We ran r2SCAN+rVV10 on one H2 molecule in fluorinated silicate glass (SiOF) containing 7 at.% F (Si36F8O68 cell) (remark: not checked against measurements; the glass is a bond-switching model) and found that its E_sol (most stable site, vs. free gas, < 0 if bound, median of 5 cells) is -0.12 eV and its energy of solution from the free gas into the most stable site, zero-point energy included (negative if bound, median of 5 simulation cells) is -0.07 eV.
When one triplet O2 molecule in a-SiN:H with 20 at.% H (Si44N62H26 model) is calculated with rev-vdW-DF2 on r2SCAN+rVV10 geometries (remark: not checked against measurements; the glass is a bond-switching model; the search can miss sites where the gas takes an electron or reacts), the E_sol (most stable site, vs. free gas, < 0 if bound, median of 5 cells) is 0.02 eV.
We ran r2SCAN on r2SCAN+rVV10 geometries on one CH4 molecule in amorphous SiO2 (low density) (remark: not checked against measurements; the glass is a bond-switching model) and found that its E_sol (most stable site, vs. free gas, < 0 if bound, median of 5 cells) is -0.09 eV.
We ran PBE0-D3(BJ) on r2SCAN+rVV10 geometries on one H2O molecule in low-k organosilicate glass (SiCOH) with a 1:1 CH3:Si ratio (Si22C22O33H66 supercell) (remark: not checked against measurements; the glass is a bond-switching model) and found that its E_sol (most stable site, vs. free gas, < 0 if bound, median of 5 cells) is -0.50 eV.
We ran r2SCAN on r2SCAN+rVV10 geometries on one CH4 molecule in a-SiBCN containing 8 at.% H (Si28B24N54C8H10 cell) (remark: not checked against measurements; the glass is a bond-switching model; for the intact gas, which may also react with the glass; in some cells counted from a lower form of the glass) and found that its E_sol (most stable site, vs. free gas, < 0 if bound, median of 5 cells) is -0.10 eV.
When one H2O molecule in Ta2O5 in the amorphous state is calculated with r2SCAN on r2SCAN+rVV10 geometries (remark: not checked against measurements; a learned potential made the glass; for the intact gas, which may also react with the glass), the E_sol (most stable site, vs. free gas, < 0 if bound, median of 5 cells) is -0.82 eV.
When one CO2 molecule in amorphous hydrogenated silicon carbonitride (a-SiCN:H) containing 39 at.% hydrogen (Si36N22C28H54 model) is calculated with PBE0-D3(BJ) on r2SCAN+rVV10 geometries (remark: not checked against measurements; the glass is a bond-switching model; for the intact gas, which may also react with the glass), the E_sol (most stable site, vs. free gas, < 0 if bound, median of 5 cells) is -0.41 eV.
When one HCl molecule in OSG (SiCOH) with a Si-CH2-Si to Si-O-Si ratio of 1:3 (Si32C16O48H32 cell) is calculated with rev-vdW-DF2 on r2SCAN+rVV10 geometries (remark: not checked against measurements; the glass is a bond-switching model), the E_sol (most stable site, vs. free gas, < 0 if bound, median of 5 cells) is -0.50 eV.
When one HCl molecule in Si4O5N2 in the amorphous state is calculated with r2SCAN on r2SCAN+rVV10 geometries (remark: not checked against measurements; a learned potential made the glass; for the intact gas, which may also react with the glass), the E_sol (most stable site, vs. free gas, < 0 if bound, median of 5 cells) is 0.04 eV.
When one H2O molecule in borophosphosilicate glass with three B and two P to 14 Si (modelled as Si28B6P4O75) is calculated with r2SCAN+rVV10 (remark: not checked against measurements; the glass is a bond-switching model), the E_sol (most stable site, vs. free gas, < 0 if bound, median of 5 cells) is -0.73 eV and the energy of solution from the free gas into the most stable site, zero-point energy included (negative if bound, median of 5 simulation cells) is -0.61 eV.
We ran rev-vdW-DF2 on r2SCAN+rVV10 geometries on one H2 molecule in a-C:H network whose H atomic fraction is 36% (represented by C96H54) (remark: not checked against measurements; the glass is a bond-switching model) and found that its E_sol (most stable site, vs. free gas, < 0 if bound, median of 5 cells) is -0.16 eV.
We ran r2SCAN+rVV10 on one Kr atom in amorphous ZrO2 (remark: not checked against measurements; a learned potential made the glass) and found that its E_sol (most stable site, vs. free gas, < 0 if bound, median of 5 cells) is 1.94 eV and its energy of solution from the free gas into the most stable site, zero-point energy included (negative if bound, median of 5 simulation cells) is 1.97 eV.
When one NH3 molecule in amorphous sp²-bonded BN is calculated with r2SCAN on r2SCAN+rVV10 geometries (remark: not checked against measurements; the glass is a bond-switching model; for the intact gas, which may also react with the glass; in some cells counted from a lower form of the glass), the E_sol (most stable site, vs. free gas, < 0 if bound, median of 5 cells) is -1.25 eV.
When one He atom in ZrSiO4 in the amorphous state is calculated with r2SCAN on r2SCAN+rVV10 geometries (remark: not checked against measurements; a learned potential made the glass), the E_sol (most stable site, vs. free gas, < 0 if bound, median of 5 cells) is 0.06 eV.
When one CO molecule in a-SiC:H with 42 at.% H (modeled as Si40C44H60) is calculated with PBE0-D3(BJ) on r2SCAN+rVV10 geometries (remark: not checked against measurements; the glass is a bond-switching model; for the intact gas, which may also react with the glass), the E_sol (most stable site, vs. free gas, < 0 if bound, median of 5 cells) is -0.09 eV.
When one Ne atom in porous carbon-doped oxide (SiCOH) with a methyl-to-silicon ratio of 2:3 (Si27C18O45H54 supercell) is calculated with r2SCAN on r2SCAN+rVV10 geometries (remark: not checked against measurements; the glass is a bond-switching model), the E_sol (most stable site, vs. free gas, < 0 if bound, median of 5 cells) is -0.05 eV.
We ran PBE0-D3(BJ) on r2SCAN+rVV10 geometries on one triplet O2 molecule in a-SiOCN containing 11 at.% H (Si40O40N18C10H14 cell) (remark: not checked against measurements; the glass is a bond-switching model; the search can miss sites where the gas takes an electron or reacts) and found that its E_sol (most stable site, vs. free gas, < 0 if bound, median of 5 cells) is -0.23 eV.
We ran r2SCAN on r2SCAN+rVV10 geometries on one Ar atom in amorphous hydrogenated silicon carbonitride (a-SiCN:H) containing 21 at.% hydrogen (Si46N32C26H28 model) (remark: not checked against measurements; the glass is a bond-switching model) and found that its E_sol (most stable site, vs. free gas, < 0 if bound, median of 5 cells) is 0.06 eV.
When one Ne atom in amorphous SiO2 with one OH group to six Si (modelled as Si36O75H6) is calculated with r2SCAN on r2SCAN+rVV10 geometries (remark: not checked against measurements; the glass is a bond-switching model), the E_sol (most stable site, vs. free gas, < 0 if bound, median of 5 cells) is -0.07 eV.
We ran PBE0-D3(BJ) on r2SCAN+rVV10 geometries on one H2O molecule in Zr2Al2O7 in the amorphous state (remark: not checked against measurements; a learned potential made the glass; for the intact gas, which may also react with the glass) and found that its E_sol (most stable site, vs. free gas, < 0 if bound, median of 5 cells) is -0.63 eV.
When one He atom in hydrogen-free silicon oxycarbide glass with 9 atomic percent carbon (simulated as Si42C10O64) is calculated with r2SCAN+rVV10 (remark: not checked against measurements; the glass is a bond-switching model), the E_sol (most stable site, vs. free gas, < 0 if bound, median of 5 cells) is -0.04 eV and the energy of solution from the free gas into the most stable site, zero-point energy included (negative if bound, median of 5 simulation cells) is -0.02 eV.
We ran rev-vdW-DF2 on r2SCAN+rVV10 geometries on one Kr atom in amorphous Si3N4 (remark: not checked against measurements; a learned potential made the glass) and found that its E_sol (most stable site, vs. free gas, < 0 if bound, median of 5 cells) is 1.88 eV.
We ran r2SCAN on r2SCAN+rVV10 geometries on one Kr atom in Al2O3 in the amorphous state (remark: not checked against measurements; a learned potential made the glass) and found that its E_sol (most stable site, vs. free gas, < 0 if bound, median of 5 cells) is 2.05 eV.
We ran r2SCAN+rVV10 on one Ar atom in amorphous SiOₓ with x = 1.75 (modelled as Si40O70) (remark: not checked against measurements; the glass is a bond-switching model) and found that its E_sol (most stable site, vs. free gas, < 0 if bound, median of 5 cells) is -0.28 eV and its energy of solution from the free gas into the most stable site, zero-point energy included (negative if bound, median of 5 simulation cells) is -0.27 eV.